First-principles data

formula, symmetry, theory, atomic volume [Å3/atom]
Ba3Fe4CrO12, No. 5, r2SCAN+U, 16.3